Relaxed structures from a DFT study of interstitial H near the interface of amorphous ZrO2 on amorphous Al2O3

They can include metastable forms and reference structures, such as a clean host or a free molecule. Learned potentials proposed many of the starting structures, and made any amorphous part.

A periodic cell (Al52HO158Zr40, charge +1), relaxed in HSE06:
251
Lattice="11 0 0 0 11 0 0 0 23.5601" pbc="T T T"
O 0.702 4.546 0.138
Zr 10.974 6.562 0.218
Zr 1.149 9.504 0.235
Zr 4.653 2.253 0.438
O 2.286 0.206 0.457
O 9.592 3.083 0.527
O 3.856 5.423 0.513
O 6.862 7.183 0.558
Zr 8.111 1.766 0.784
O 9.716 8.019 1.084
Zr 7.86 8.858 1.066
Zr 4.374 10.042 1.058
O 8.577 10.896 1.395
O 1.239 7.774 1.485
O 4.258 7.806 1.46
O 0.848 1.968 1.635
O 7.424 4.984 1.63
O 6.184 9.838 1.796
Zr 5.365 5.785 1.941
O 4.249 1.039 1.997
O 4.998 3.65 2.019
H 10.435 10.595 1.976
Zr 10.959 3.814 2.183
O 10.246 5.778 2.156
O 0.253 10.088 2.156
O 6.885 1.592 2.48
O 2.915 9.829 2.53
Zr 2.088 0.724 2.754
Zr 10.544 7.987 2.999
O 1.597 4.26 3.09
O 8.389 8.956 3.118
Zr 2.89 7.886 3.265
O 3.869 6.119 3.362
O 6.613 6.674 3.416
Zr 7.359 10.809 3.439
Zr 8.252 5.304 3.454
Zr 5.204 2.404 3.618
O 9.465 3.568 3.592
O 1.199 7.015 3.98
O 3.306 1.627 4.129
O 9.056 0.676 4.18
O 6.929 3.886 4.237
O 1.002 0.718 4.435
O 9.366 6.934 4.351
O 6.072 9.591 4.504
Zr 2.65 4.94 4.608
O 4.421 3.93 4.721
O 10.919 8.957 4.84
Zr 7.462 7.964 4.883
O 6.527 1.384 5.024
Zr 8.367 2.459 5.041
O 3.465 8.489 5.046
Zr 10.405 10.791 5.514
O 1.81 3.37 5.662
O 7.545 5.963 5.692
O 8.539 9.584 5.692
Zr 2.329 1.383 5.983
Zr 5.839 4.776 6.022
Zr 10.985 7.136 6.006
O 1.669 5.9 6.188
Zr 4.782 9.452 6.171
O 4.155 0.426 6.315
O 10.035 1.886 6.26
O 10.268 5.185 6.284
O 4.212 5.95 6.507
O 7.794 3.463 6.692
O 6.51 8.319 6.66
O 1.278 10.835 6.744
O 4.937 3.258 7.207
Zr 0.78 4.123 7.242
O 1.123 8.089 7.41
Zr 5.729 1.397 7.536
Zr 8.556 5.253 7.517
O 7.773 0.806 7.638
Zr 7.825 9.698 7.586
O 9.932 10.459 7.584
Zr 2.894 6.891 7.732
O 9.422 7.281 7.652
O 1.621 2.295 7.911
O 5.827 10.338 7.944
O 6.482 5.277 7.979
O 3.768 8.738 7.955
Zr 9.565 1.605 8.246
O 10.059 3.717 8.406
Zr 0.751 9.871 8.452
O 1.575 5.441 8.565
O 4.043 1.002 8.928
Zr 5.155 4.23 9.052
O 6.198 2.416 9.259
O 0.017 0.731 9.512
O 8.638 5.564 9.547
O 4.139 6.046 9.465
O 8.389 9.253 9.477
Zr 4.33 10.029 9.559
Zr 2.274 1.78 9.799
O 3.262 3.631 9.755
O 2.214 10.432 9.786
Zr 9.487 7.428 9.895
O 0.085 8.697 10.024
O 8.976 2.178 10.109
O 5.78 8.508 10.183
O 2.325 7.389 10.268
Zr 2.187 5.312 10.495
O 0.874 3.717 10.649
Zr 9.626 4.057 10.623
O 5.844 10.953 10.706
Zr 5.609 1.886 11.133
O 5.612 4.039 11.086
O 10.647 6.058 11.094
Zr 4.495 7.279 11.11
Zr 7.31 9.615 11.189
O 3.664 9.117 11.45
Zr 10.21 0.858 11.461
O 3.698 1.608 11.466
O 8.467 7.844 11.577
Zr 1.565 8.933 11.565
O 1.301 1.437 11.754
O 8.251 0.33 11.92
O 8.265 4.465 12.134
O 10.197 2.739 12.247
O 3.263 5.919 12.207
O 6.189 6.56 12.205
Al 6.547 4.829 12.287
O 10.978 10.11 12.281
Al 0.9 3.176 12.375
Al 2.739 1.217 12.931
O 6.484 2.095 12.935
Al 10.787 6.275 12.863
O 1.147 7.457 13.001
Al 7.579 7.346 13.107
O 0.7 4.786 13.221
O 6.997 9.097 13.152
O 2.121 10.473 13.423
Al 8.128 1.331 13.509
O 2.218 2.891 13.56
O 9.121 6.316 13.687
O 4.26 0.642 13.821
O 9.843 0.756 13.834
Al 2.76 6.584 13.814
O 6.633 4.618 14.048
Al 8.421 4.558 14.145
O 3.562 8.184 14.135
Al 0.329 10.676 14.06
Al 5.641 1.519 14.407
O 8.661 2.823 14.44
Al 3.596 10.018 14.441
O 7.044 0.449 14.707
O 4.394 5.856 14.657
Al 6.862 9.673 14.829
Al 1.52 4.084 14.852
O 6.785 7.332 14.895
O 0.852 1.195 15.091
Al 10.226 2.123 15.088
Al 4.915 7.53 15.177
Al 5.409 4.604 15.305
O 1.951 5.83 15.26
O 5.188 9.492 15.425
O 10.806 9.645 15.397
O 10.827 3.838 15.505
O 5.239 2.797 15.576
O 8.224 9.175 15.839
O 8.426 5.208 15.974
O 3.082 10.818 15.964
Al 8.203 7.307 16.076
Al 2.177 1.344 16.233
O 2.381 3.193 16.18
O 9.972 7.084 16.388
O 9.621 1.224 16.489
Al 9.31 10.425 16.543
Al 10.233 5.192 16.626
Al 0.04 8.464 16.686
O 4.309 7.344 16.835
Al 2.244 6.259 16.997
O 5.832 4.881 17.06
Al 4.322 10.321 17.201
O 1.61 7.931 17.349
Al 5.497 2.409 17.354
O 5.306 0.727 17.529
Al 7.619 4.685 17.517
O 7.24 2.864 17.565
O 0.692 5.533 17.574
Al 8.507 1.669 17.746
O 7.346 7.13 17.659
O 10.344 9.709 17.819
O 8.011 10.993 17.801
O 2.427 1.551 17.946
Al 2.497 3.392 17.974
Al 5.604 7.611 17.976
O 9.557 4.39 18.13
O 3.151 5.182 18.086
O 5.499 9.33 18.183
O 2.941 10.086 18.412
O 4.361 3.163 18.575
Al 4.857 4.973 18.617
Al 6.829 10.273 18.848
Al 2.091 8.674 18.884
O 1.124 3.57 19.153
Al 0.105 5.074 19.249
O 9.137 2.039 19.323
O 7.586 5.125 19.27
O 5.288 6.575 19.336
Al 7.997 6.971 19.438
Al 10.645 10.384 19.431
Al 2.623 0.531 19.453
O 7.62 8.864 19.638
O 9.722 6.864 19.687
O 0.801 0.645 19.764
Al 8.776 3.823 19.769
O 0.643 8.994 19.866
O 2.994 7.928 20.183
O 6.648 0.429 20.262
O 1.066 6.232 20.285
Al 0.924 2.327 20.391
O 5.28 4.426 20.436
O 2.683 2.027 20.486
Al 3.904 3.242 20.613
Al 10.97 7.574 20.649
O 9.387 10.748 20.585
Al 8.224 1.255 20.691
O 10.202 4.221 20.762
O 3.692 10.672 20.761
O 7.77 3.001 21.004
Al 5.742 6.064 21.111
Al 2.653 6.337 21.054
O 7.247 6.996 21.147
Al 7.192 8.729 21.336
Al 3.936 8.931 21.326
Al 5.231 0.306 21.44
O 2.935 4.571 21.399
O 4.996 2.24 21.628
O 5.617 9.397 21.645
Al 6.342 3.452 21.817
O 4.361 6.964 21.882
O 0.421 2.425 22.118
Al 9.419 10.58 22.339
O 0.064 8.105 22.369
O 8.395 0.996 22.476
O 6.412 5.061 22.522
Al 10.308 3.868 22.57
O 8.274 9.267 22.617
O 2.01 6.452 22.802
O 9.365 5.514 22.987
O 3.138 8.93 23.025
O 10.972 10.883 23.044
O 5.064 0.347 23.234
Al 2.493 4.606 23.17
Al 1.314 1.639 23.477
O 6.565 2.71 23.487
O 2.781 2.842 23.484
Al 7.684 5.706 23.549
Al 3.55 7.129 23.509

A periodic cell (Al52HO158Zr40, net moment 1 μB), relaxed in HSE06:
251
Lattice="11 0 0 0 11 0 0 0 23.5601" pbc="T T T"
O 0.705 4.529 0.1
Zr 10.975 6.548 0.199
Zr 1.168 9.485 0.188
O 2.31 0.187 0.417
Zr 4.643 2.245 0.439
O 9.591 3.074 0.507
O 3.858 5.408 0.502
O 6.895 7.191 0.535
Zr 8.107 1.76 0.779
O 9.761 8.031 1.042
Zr 4.389 10.031 1.05
Zr 7.899 8.847 1.078
O 1.289 7.746 1.418
O 8.609 10.902 1.369
O 4.271 7.797 1.452
O 0.828 1.926 1.598
O 7.437 4.977 1.619
O 6.206 9.844 1.774
H 10.465 10.601 1.897
O 4.258 1.037 1.99
O 4.999 3.646 2.02
Zr 5.36 5.78 1.955
Zr 10.949 3.782 2.15
O 10.254 5.729 2.104
O 0.29 10.112 2.092
O 6.897 1.595 2.48
O 2.937 9.845 2.51
Zr 2.081 0.714 2.741
O 1.636 4.173 2.997
Zr 10.676 8.033 2.956
O 8.394 8.984 3.117
Zr 2.856 7.908 3.247
O 3.864 6.096 3.344
Zr 8.293 5.325 3.429
O 6.646 6.676 3.397
Zr 7.361 10.806 3.433
Zr 5.211 2.407 3.626
O 9.496 3.574 3.617
O 1.218 6.81 3.989
O 3.312 1.627 4.123
O 9.045 0.661 4.21
O 6.952 3.901 4.23
O 9.422 6.938 4.34
O 1.008 0.705 4.431
Zr 2.63 4.896 4.522
O 6.09 9.608 4.502
O 4.427 3.932 4.732
O 0.029 8.986 4.818
Zr 7.504 7.961 4.874
O 6.525 1.413 5.04
O 3.44 8.496 5.037
Zr 8.371 2.466 5.057
Zr 10.408 10.77 5.527
O 1.734 3.349 5.619
O 7.564 5.98 5.705
O 8.581 9.525 5.731
Zr 0.183 7.106 5.782
Zr 2.334 1.385 5.973
Zr 5.862 4.774 6.029
O 1.787 5.831 6.193
Zr 4.789 9.428 6.162
O 4.181 0.409 6.312
O 10.05 1.873 6.271
O 10.293 5.388 6.47
O 4.306 5.977 6.581
O 6.481 8.292 6.621
O 7.845 3.508 6.695
O 1.303 10.836 6.758
O 4.982 3.222 7.196
Zr 0.786 4.122 7.254
O 1.077 8.021 7.386
Zr 5.766 1.332 7.523
O 7.79 0.755 7.617
Zr 8.519 5.321 7.572
O 9.962 10.415 7.594
Zr 7.878 9.514 7.651
Zr 2.926 6.855 7.752
O 1.677 2.316 7.901
O 8.934 7.511 7.918
O 3.733 8.731 7.95
O 6.483 5.252 8.014
O 5.846 10.28 7.973
Zr 9.548 1.567 8.244
O 10.077 3.688 8.413
Zr 0.766 9.815 8.428
O 1.602 5.412 8.577
O 4.025 0.959 8.92
Zr 5.145 4.181 9.04
O 6.185 2.366 9.268
O 0.048 0.733 9.502
O 4.149 6.012 9.479
O 8.664 5.543 9.594
O 8.455 9.471 9.634
Zr 4.331 10.003 9.551
Zr 2.272 1.735 9.787
O 3.263 3.603 9.777
O 2.209 10.387 9.807
Zr 9.429 7.478 9.96
O 0.09 8.676 10.027
O 8.979 2.156 10.112
O 5.801 8.491 10.179
O 2.337 7.37 10.259
Zr 2.196 5.294 10.506
Zr 9.649 4.042 10.615
O 0.864 3.719 10.665
O 5.79 10.941 10.755
O 5.633 4.029 11.079
O 10.639 6.068 11.113
Zr 4.513 7.258 11.105
Zr 5.604 1.881 11.153
Zr 7.281 9.658 11.24
Zr 10.199 0.835 11.442
O 3.689 1.604 11.47
Zr 1.569 8.919 11.547
O 3.672 9.081 11.462
O 8.406 7.86 11.62
O 1.29 1.421 11.756
O 8.223 0.37 11.962
O 8.281 4.455 12.155
O 3.266 5.916 12.219
O 6.179 6.547 12.227
O 10.19 2.708 12.252
Al 6.563 4.818 12.285
O 10.968 10.094 12.284
Al 0.889 3.157 12.378
Al 2.731 1.209 12.928
Al 10.786 6.27 12.871
O 6.47 2.114 12.959
O 1.155 7.447 13.012
Al 7.546 7.351 13.144
O 0.681 4.769 13.233
O 6.966 9.104 13.206
O 2.118 10.467 13.418
Al 8.127 1.349 13.528
O 2.216 2.885 13.557
O 9.116 6.327 13.705
O 4.253 0.642 13.833
Al 2.757 6.592 13.817
O 9.831 0.741 13.861
O 6.639 4.623 14.051
Al 8.427 4.561 14.134
Al 0.323 10.669 14.052
O 3.562 8.188 14.161
Al 5.628 1.528 14.421
Al 3.584 10.016 14.442
O 8.668 2.83 14.458
O 7.038 0.473 14.736
O 4.389 5.863 14.673
Al 1.519 4.077 14.846
O 6.775 7.31 14.923
Al 6.856 9.704 14.863
O 0.856 1.19 15.086
Al 10.231 2.115 15.093
Al 4.913 7.531 15.194
Al 5.417 4.617 15.305
O 1.948 5.823 15.259
O 10.809 9.639 15.398
O 10.833 3.827 15.515
O 5.184 9.501 15.457
O 5.229 2.818 15.574
O 8.225 9.171 15.844
O 8.43 5.208 15.977
O 3.066 10.801 15.964
Al 8.207 7.298 16.079
Al 2.181 1.335 16.227
O 2.384 3.185 16.175
O 9.977 7.08 16.391
O 9.632 1.219 16.5
Al 9.322 10.421 16.537
Al 10.233 5.183 16.623
Al 0.044 8.457 16.686
O 4.321 7.356 16.855
Al 2.236 6.246 16.994
O 5.842 4.882 17.064
Al 4.341 10.308 17.18
Al 5.494 2.415 17.343
O 1.616 7.922 17.34
O 5.288 0.738 17.476
Al 7.627 4.673 17.515
O 7.239 2.856 17.561
O 0.69 5.524 17.572
Al 8.505 1.661 17.744
O 7.359 7.136 17.668
O 10.345 9.701 17.817
O 8.013 10.985 17.798
O 2.431 1.543 17.94
Al 2.502 3.383 17.967
Al 5.619 7.617 17.987
O 9.556 4.374 18.12
O 3.156 5.177 18.076
O 5.526 9.339 18.195
O 2.963 10.074 18.401
O 4.363 3.161 18.571
Al 4.862 4.974 18.615
Al 2.112 8.664 18.871
Al 6.87 10.247 18.87
O 1.128 3.56 19.142
Al 0.107 5.066 19.246
O 9.139 2.034 19.318
O 7.595 5.119 19.265
O 5.298 6.572 19.338
Al 2.64 0.517 19.441
Al 8.014 6.958 19.439
Al 10.656 10.375 19.427
O 9.743 6.842 19.669
O 7.658 8.849 19.655
O 0.816 0.63 19.75
Al 8.781 3.816 19.763
O 0.659 8.984 19.844
O 3.011 7.917 20.171
O 6.662 0.423 20.254
O 1.086 6.222 20.263
Al 0.938 2.312 20.375
O 5.291 4.42 20.425
O 2.695 2.014 20.471
Al 3.917 3.23 20.598
Al 10.991 7.563 20.627
O 9.4 10.748 20.579
Al 8.233 1.253 20.688
O 10.207 4.222 20.745
O 3.706 10.658 20.751
O 7.778 2.998 21
Al 2.668 6.324 21.044
Al 5.753 6.053 21.111
O 7.261 6.979 21.143
Al 3.956 8.914 21.317
Al 5.242 0.299 21.434
O 2.948 4.556 21.381
Al 7.213 8.71 21.353
O 5.01 2.227 21.604
O 5.635 9.387 21.629
Al 6.348 3.441 21.816
O 4.372 6.954 21.876
O 0.419 2.415 22.09
O 0.083 8.101 22.332
Al 9.432 10.585 22.339
O 8.401 0.995 22.466
O 6.417 5.051 22.517
Al 10.313 3.861 22.552
O 8.295 9.269 22.615
O 2.02 6.434 22.776
O 9.364 5.502 22.957
O 3.155 8.913 23.006
O 0.003 10.899 23.004
O 5.075 0.344 23.223
Al 2.496 4.588 23.154
Al 1.298 1.593 23.445
O 6.557 2.7 23.481
O 2.776 2.821 23.463
Al 7.692 5.698 23.543
Al 3.548 7.114 23.508

A periodic cell (Al52HO158Zr40, net moment 1 μB), relaxed in HSE06:
251
Lattice="11 0 0 0 11 0 0 0 23.5601" pbc="T T T"
O 0.724 4.53 0.113
Zr 0.011 6.552 0.223
Zr 1.186 9.508 0.269
Zr 4.617 2.229 0.409
O 2.367 0.19 0.465
O 9.579 3.104 0.487
O 3.878 5.396 0.509
O 6.956 7.159 0.525
Zr 8.085 1.863 0.757
O 9.828 8.049 1.098
Zr 7.927 8.774 1.087
Zr 4.463 10.029 1.058
O 8.981 10.888 1.102
O 1.367 7.682 1.438
O 4.36 7.774 1.46
O 0.826 1.915 1.581
O 7.452 4.931 1.592
H 9.833 10.802 1.585
O 6.354 9.941 1.717
O 4.35 1.027 1.981
O 5.01 3.612 2.007
Zr 5.383 5.74 1.95
O 10.216 5.673 2.091
O 0.471 10.072 2.097
Zr 0.005 3.768 2.158
O 7.012 1.536 2.478
O 3.109 9.836 2.574
Zr 2.02 0.614 2.72
O 1.665 4.214 3.015
Zr 10.812 8.155 2.969
O 8.412 9.07 3.104
O 6.724 6.704 3.333
Zr 2.936 7.9 3.27
Zr 8.366 5.339 3.375
O 3.934 6.064 3.372
Zr 5.197 2.351 3.584
O 9.53 3.574 3.613
Zr 7.321 10.77 3.575
O 1.234 6.856 3.995
O 3.3 1.554 4.091
O 9.062 0.697 4.158
O 6.966 3.901 4.188
O 9.441 6.99 4.304
O 0.975 0.715 4.435
O 6.006 9.53 4.471
Zr 2.682 4.887 4.558
O 4.438 3.846 4.727
Zr 7.514 7.934 4.855
O 0.006 9.017 4.867
O 6.531 1.365 5.008
Zr 8.369 2.482 5.007
O 3.423 8.415 5.119
Zr 10.379 10.816 5.517
O 1.753 3.337 5.621
O 7.566 5.978 5.676
O 8.467 9.647 5.658
Zr 0.174 7.104 5.768
Zr 2.341 1.371 5.946
Zr 5.888 4.714 6.003
O 1.766 5.817 6.181
Zr 4.778 9.4 6.19
O 4.181 0.385 6.315
O 10.013 1.882 6.267
O 10.28 5.38 6.442
O 4.278 5.895 6.539
O 6.494 8.277 6.61
O 7.811 3.517 6.655
O 1.294 10.851 6.764
O 4.982 3.198 7.198
Zr 0.776 4.113 7.245
O 1.079 8.01 7.38
Zr 5.741 1.316 7.561
Zr 8.513 5.324 7.552
Zr 7.865 9.522 7.636
O 9.937 10.401 7.567
O 7.766 0.758 7.654
Zr 2.924 6.834 7.713
O 1.653 2.317 7.907
O 8.941 7.523 7.876
O 6.476 5.248 7.988
O 3.738 8.7 7.97
O 5.837 10.253 7.98
Zr 9.531 1.569 8.249
O 10.051 3.694 8.397
Zr 0.75 9.806 8.409
O 1.601 5.406 8.562
O 4.019 0.95 8.922
Zr 5.138 4.187 9.031
O 6.171 2.373 9.282
O 0.017 0.717 9.498
O 4.137 6.017 9.468
O 8.651 5.555 9.572
O 8.432 9.462 9.622
Zr 4.315 9.993 9.566
Zr 2.257 1.733 9.78
O 3.258 3.597 9.769
O 2.192 10.383 9.792
Zr 9.412 7.485 9.948
O 0.073 8.676 10.019
O 8.968 2.166 10.109
O 5.785 8.491 10.194
O 2.314 7.36 10.283
Zr 2.189 5.291 10.498
Zr 9.631 4.054 10.613
O 0.849 3.725 10.657
O 5.777 10.947 10.755
O 5.616 4.04 11.077
O 10.614 6.073 11.109
Zr 4.493 7.254 11.109
Zr 5.583 1.889 11.162
Zr 7.269 9.662 11.239
Zr 10.184 0.838 11.444
O 3.67 1.599 11.469
Zr 1.548 8.918 11.545
O 3.653 9.083 11.46
O 8.393 7.862 11.612
O 1.273 1.424 11.748
O 8.209 0.377 11.96
O 8.265 4.463 12.147
O 10.176 2.715 12.247
O 3.257 5.904 12.222
O 6.164 6.554 12.23
Al 6.547 4.825 12.286
O 10.949 10.094 12.289
Al 0.874 3.163 12.372
Al 2.711 1.21 12.93
Al 10.773 6.273 12.868
O 6.453 2.12 12.964
O 1.142 7.449 13.013
Al 7.537 7.357 13.142
O 0.669 4.773 13.228
O 6.966 9.111 13.207
O 2.102 10.469 13.419
Al 8.113 1.354 13.529
O 2.199 2.888 13.551
O 9.105 6.331 13.702
O 4.234 0.65 13.839
Al 2.748 6.592 13.818
O 9.819 0.745 13.861
O 6.63 4.63 14.051
Al 8.417 4.568 14.137
Al 0.307 10.669 14.062
O 3.552 8.19 14.157
Al 5.613 1.531 14.428
Al 3.57 10.018 14.445
O 8.657 2.836 14.455
O 7.025 0.478 14.735
O 4.381 5.868 14.678
Al 1.508 4.078 14.845
O 6.768 7.32 14.925
Al 6.85 9.708 14.866
O 0.846 1.193 15.084
Al 10.22 2.12 15.093
Al 4.905 7.538 15.194
Al 5.41 4.624 15.309
O 1.937 5.826 15.26
O 10.801 9.652 15.426
O 10.822 3.833 15.512
O 5.175 9.505 15.453
O 5.223 2.826 15.578
O 8.218 9.181 15.853
O 8.419 5.216 15.977
O 3.05 10.793 15.97
Al 8.199 7.308 16.084
Al 2.168 1.33 16.231
O 2.371 3.183 16.172
O 9.967 7.088 16.402
O 9.626 1.228 16.502
Al 10.222 5.186 16.624
Al 9.318 10.428 16.556
Al 0.03 8.468 16.718
O 4.316 7.368 16.855
Al 2.219 6.252 16.997
O 5.838 4.891 17.066
Al 4.33 10.305 17.186
Al 5.486 2.416 17.345
O 1.604 7.925 17.364
O 5.271 0.742 17.465
Al 7.623 4.676 17.52
O 7.23 2.86 17.573
O 0.676 5.528 17.575
O 7.355 7.147 17.676
Al 8.505 1.671 17.751
O 8.005 10.998 17.798
O 2.422 1.544 17.942
O 10.328 9.711 17.853
Al 2.49 3.385 17.963
Al 5.614 7.621 17.988
O 9.54 4.363 18.11
O 3.148 5.179 18.065
O 5.528 9.344 18.201
O 2.958 10.073 18.412
O 4.352 3.165 18.572
Al 4.851 4.98 18.609
Al 2.101 8.668 18.898
Al 6.875 10.248 18.871
O 1.123 3.569 19.142
O 9.146 2.025 19.326
Al 0.105 5.083 19.255
O 7.598 5.129 19.27
O 5.282 6.576 19.336
Al 2.629 0.516 19.447
Al 8.031 6.968 19.437
Al 10.633 10.375 19.485
O 9.76 6.834 19.67
O 7.697 8.87 19.654
O 0.807 0.632 19.753
Al 8.781 3.815 19.76
O 0.65 8.985 19.875
O 6.666 0.429 20.245
O 3.011 7.929 20.195
O 1.096 6.226 20.274
Al 0.929 2.316 20.37
O 5.293 4.423 20.418
O 2.687 2.016 20.471
Al 3.912 3.229 20.585
Al 8.241 1.243 20.704
O 10.205 4.235 20.735
Al 10.992 7.559 20.659
O 9.411 10.768 20.68
O 3.704 10.659 20.761
O 7.781 2.997 20.998
Al 5.763 6.068 21.098
Al 2.68 6.331 21.055
O 7.267 7.002 21.128
Al 3.964 8.919 21.342
Al 5.249 0.297 21.419
O 2.959 4.559 21.379
Al 7.243 8.733 21.352
O 5.01 2.228 21.591
O 5.652 9.392 21.617
Al 6.337 3.457 21.781
O 4.388 6.956 21.887
O 0.416 2.439 22.084
O 0.075 8.077 22.367
O 8.329 1.015 22.493
Al 10.336 3.887 22.539
O 6.44 5.061 22.49
Al 9.43 10.641 22.488
O 8.297 9.271 22.649
O 2.044 6.43 22.785
O 9.396 5.513 22.943
O 0.102 10.951 22.954
O 3.2 8.914 23.051
O 5.09 0.347 23.206
Al 2.507 4.583 23.151
Al 1.274 1.542 23.421
O 2.765 2.81 23.448
O 6.542 2.743 23.474
Al 7.725 5.662 23.522
Al 3.569 7.115 23.528
